compound, space group, theory, result
In2TeSe, "R3m, no. 160", PET-OMAD-S+D3(BJ) (machine-learned potential), lowest zone-centre optic mode frequency (negative when imaginary) 34.30 1/cm
AgCu5Sn2, "Pm, no. 6", DFT-LDA, atomic volume 14.2 Å^3/atom